DFT results

compound  symmetry  system  functional  calculated minimum direct band gap [eV]
C₁₂H₁₆CdN₂S₈  C2/m, no. 12  -  DFT (LDA)  1.223
HP1-SiS₂  P2₁/c, no. 14  -3.6% uniaxial strain along [001], other dimensions held  PBEsol0  4.978